Formula; Space group; Case; Method; Remark; Result
4H-carborundum; P6₃mc; aluminum–fluorine defect pair (Al_Si–Fᵢ), on the hexagonal site of Si, net spin 0 μB at charge 0 and 1 μB at charge -1, in a metastable form at charge 0; r2SCAN; "a lower electronic state was found; one charge is never the lowest (negative U); the carrier changes its orbital on the way; one vibration describes it poorly; from an extrapolated curve; such barriers missed their lab check, and real ones can be far lower"; classical e⁻ capture barrier (CCD curve crossing, q_initial = 0) 0.97 eV
wurtzite aluminium nitride; -; silicon–vacancy defect pair (Si_Al–V_N), net spin 0 μB at charge 0 and 1 μB at charge -1; r2SCAN; such barriers missed their lab check, and real ones can be far lower; "classical e⁻ capture barrier (CCD curve crossing, q_initial = 0) 0.00 eV; ΔE_b for e⁻ capture (Marcus), initial charge state 0 0.00 eV"
alpha-quartz SiO2; P3221; Al on Si's site next to Zr on Si's site, net spin 1 μB at charge 0 and 0 μB at charge -1; HSE06; "the pair isn't bound at some charges; from an extrapolated curve; such barriers missed their lab check, and real ones can be far lower"; "classical e⁻ capture barrier (CCD curve crossing, q_initial = 0) 2.41 eV; classical barrier for hole capture at charge state -1 (configuration-coordinate diagram) 0.16 eV"
zinc-blende GaP; F-43m; Ga on P's site, net spin 1 μB at charge -1 and 0 μB at charge -2; r2SCAN; such barriers missed their lab check, and real ones can be far lower; "classical e⁻ capture barrier (CCD curve crossing, q_initial = -1) 0.37 eV; ΔE_b for e⁻ capture (Marcus), initial charge state -1 0.47 eV; Marcus hole-capture barrier, q = -2 0.57 eV"
zinc-blende indium monophosphide; F4̄3m; indium-site sodium (Na_In), net spin 0 μB at charge 0 and 1 μB at charge -1; DD-r²SCAN; "the spin is unsure; the carrier changes its orbital on the way; one vibration describes it poorly; from an extrapolated curve; such barriers missed their lab check, and real ones can be far lower"; "classical e⁻ capture barrier (CCD curve crossing, q_initial = 0) 0.17 eV; classical barrier for hole capture at charge state -1 (configuration-coordinate diagram) 0.49 eV"
cubic diamond (carbon); -; substitutional platinum (Pt_C), net spin 0 μB at charge +2 and 1 μB at charge +1; r2SCAN; "the carrier changes its orbital on the way; such barriers missed their lab check, and real ones can be far lower"; "classical barrier for hole capture at charge state +1 (configuration-coordinate diagram) 0.36 eV; Marcus hole-capture barrier, q = +1 0.36 eV"
alpha-aluminum(III) oxide; R3̄c; aluminum-site platinum (Pt_Al), net spin 1 μB at charge -2 and 0 μB at charge -3; r2SCAN; "one charge is never the lowest (negative U); such barriers missed their lab check, and real ones can be far lower"; "classical e⁻ capture barrier (CCD curve crossing, q_initial = -2) 0.02 eV; ΔE_b for e⁻ capture (Marcus), initial charge state -2 0.02 eV; Marcus hole-capture barrier, q = -3 2.17 eV"
beta-Si3N4; P63/m; Ge on Si's site next to Ge on Si's site, net spin 1 μB at charge -1 and 0 μB at charge -2, in a metastable form at charge -2; DD-r²SCAN; "one charge is never the lowest (negative U); such barriers missed their lab check, and real ones can be far lower"; "classical e⁻ capture barrier (CCD curve crossing, q_initial = -1) 0.02 eV; ΔE_b for e⁻ capture (Marcus), initial charge state -1 0.03 eV"
wurtzite GaN; P63mc; Al on Ga's site next to P on N's site, net spin 1 μB at charge +1 and 0 μB at charge 0; r2SCAN; "the pair isn't bound at some charges; one charge would lose its carrier to a band; depends on the cell's size; from an extrapolated curve; such barriers missed their lab check, and real ones can be far lower"; "classical e⁻ capture barrier (CCD curve crossing, q_initial = +1) 2.32 eV; Marcus hole-capture barrier, q = 0 0.10 eV"
cubic diindium trioxide; -; nitrogen–hydrogen defect pair (N_O–Hᵢ), net spin 0 μB at charge +2 and 1 μB at charge +1, in a metastable form at charge +2; r2SCAN; "one charge is never the lowest (negative U); one vibration describes it poorly; from an extrapolated curve; such barriers missed their lab check, and real ones can be far lower"; classical e⁻ capture barrier (CCD curve crossing, q_initial = +2) 0.36 eV
zinc-blende aluminium arsenide; -; aluminum-site titanium (Ti_Al), net spin 1 μB at charge 0 and 2 μB at charge -1; r2SCAN; such barriers missed their lab check, and real ones can be far lower; "classical e⁻ capture barrier (CCD curve crossing, q_initial = 0) 0.06 eV; ΔE_b for e⁻ capture (Marcus), initial charge state 0 0.05 eV"
anatase titanium(IV) oxide; I4₁/amd; oxygen-site nitrogen (N_O), net spin 0 μB at charge +5 and 1 μB at charge +4; HISS; "it has rearranged away from the named sites; one charge is never the lowest (negative U); an unsure charge correction; from an extrapolated curve; such barriers missed their lab check, and real ones can be far lower"; classical e⁻ capture barrier (CCD curve crossing, q_initial = +5) 0.00 eV
hafnium zirconate (HfZrO₄); Pc; oxygen self-interstitial (Oᵢ), net spin 1 μB at charge -1 and 0 μB at charge -2; HISS; "one charge is never the lowest (negative U); such barriers missed their lab check, and real ones can be far lower"; "classical e⁻ capture barrier (CCD curve crossing, q_initial = -1) 0.59 eV; ΔE_b for e⁻ capture (Marcus), initial charge state -1 0.78 eV"
monoclinic zirconium(IV) oxide; -; zirconium-site bismuth (Bi_Zr), net spin 0 μB at charge +1 and 1 μB at charge 0; HSE06; "one charge is never the lowest (negative U); the host also self-traps holes; such barriers missed their lab check, and real ones can be far lower"; "classical barrier for hole capture at charge state 0 (configuration-coordinate diagram) 0.35 eV; Marcus hole-capture barrier, q = 0 0.25 eV"
magnesium monoxide (MgO); Fm3̄m; magnesium-site platinum (Pt_Mg), net spin 1 μB at charge +1 and 2 μB at charge 0; HISS; "a lower electronic state was found; the carrier changes its orbital on the way; from an extrapolated curve; such barriers missed their lab check, and real ones can be far lower"; classical barrier for hole capture at charge state 0 (configuration-coordinate diagram) 0.63 eV
cubic Y2O3; Ia-3; interstitial H, net spin 0 μB at charge +1 and 1 μB at charge 0; HSE06; "one charge is never the lowest (negative U); from an extrapolated curve; such barriers missed their lab check, and real ones can be far lower"; "classical e⁻ capture barrier (CCD curve crossing, q_initial = +1) 0.10 eV; ΔE_b for e⁻ capture (Marcus), initial charge state +1 0.11 eV"
diamond cubic Si; Fd-3m; Ga on Si's site next to interstitial Cr, net spin 4 μB at charge +1 and 5 μB at charge 0; HSE06; "the carrier changes its orbital on the way; from an extrapolated curve; such barriers missed their lab check, and real ones can be far lower"; classical barrier for hole capture at charge state 0 (configuration-coordinate diagram) 0.15 eV
wurtzite ZnO; P63mc; Sb on Zn's site, net spin 0 μB at charge +3 and 1 μB at charge +2, in a metastable form at charge +2; r2SCAN; "one charge is never the lowest (negative U); from an extrapolated curve; such barriers missed their lab check, and real ones can be far lower"; "classical e⁻ capture barrier (CCD curve crossing, q_initial = +3) 0.00 eV; ΔE_b for e⁻ capture (Marcus), initial charge state +3 0.01 eV; Marcus hole-capture barrier, q = +2 0.01 eV"
boron nitride (BN); F4̄3m; nitrogen-site carbon (C_N), net spin 0 μB at charge +1 and 1 μB at charge 0; r2SCAN; "one charge would lose its carrier to a band; such barriers missed their lab check, and real ones can be far lower"; classical barrier for hole capture at charge state 0 (configuration-coordinate diagram) 0.13 eV
β-Ga2O3; C2/m; Li on Ga's site next to interstitial H, on the Ga site with 4 O neighbours at a mean 1.84 Å, net spin 1 μB at charge 0 and 0 μB at charge -1; r2SCAN; "the host also self-traps holes; from an extrapolated curve; such barriers missed their lab check, and real ones can be far lower"; "classical barrier for hole capture at charge state -1 (configuration-coordinate diagram) 0.00 eV; Marcus hole-capture barrier, q = -1 0.02 eV"
InGaZnO4; P2/m; Sn on Ga's site next to a vacancy of Ga, with its cations ordered, net spin 2 μB at charge 0 and 1 μB at charge -1; HISS; "one charge is never the lowest (negative U); the spin is unsure; such barriers missed their lab check, and real ones can be far lower"; "classical e⁻ capture barrier (CCD curve crossing, q_initial = 0) 0.17 eV; ΔE_b for e⁻ capture (Marcus), initial charge state 0 0.23 eV; Marcus hole-capture barrier, q = -1 0.02 eV"
A-lanthanum sesquioxide; -; lanthanum-site germanium (Ge_La), net spin 0 μB at charge -1 and 1 μB at charge -2; DD-r²SCAN; "one charge is never the lowest (negative U); one vibration describes it poorly; from an extrapolated curve; such barriers missed their lab check, and real ones can be far lower"; "classical e⁻ capture barrier (CCD curve crossing, q_initial = -1) 0.37 eV; ΔE_b for e⁻ capture (Marcus), initial charge state -1 0.22 eV"
baddeleyite-type hafnium(IV) oxide; -; barium–hydrogen defect pair (Ba_Hf–Hᵢ), net spin 0 μB at charge +1 and 1 μB at charge 0; HISS; "a lower electronic state was found; one charge is never the lowest (negative U); the carrier changes its orbital on the way; from an extrapolated curve; such barriers missed their lab check, and real ones can be far lower"; classical e⁻ capture barrier (CCD curve crossing, q_initial = +1) 0.00 eV
tetragonal SrTiO3; I4/mcm; Ru on Ti's site, net spin 2 μB at charge +2 and 3 μB at charge +1; DD-r²SCAN; "a lower electronic state was found; the carrier changes its orbital on the way; depends on the cell's size; may include a distortion of the host itself; from an extrapolated curve; such barriers missed their lab check, and real ones can be far lower"; classical barrier for hole capture at charge state +1 (configuration-coordinate diagram) 0.03 eV